Computed values

| Compound | Space group | Method | Remark | Lowest optical phonon at the zone centre (negative if imaginary) [cm⁻¹] |
|---|---|---|---|---|
| In<sub>2</sub>AlSb<sub>3</sub> | Cm | PET-OMAD-S (machine-learned potential) | - | 37.34 |
| magnesiocoulsonite (MgV<sub>2</sub>O<sub>4</sub>) | - | MACE-MPA-0 (machine-learned potential) | not the ground state | 54.09 |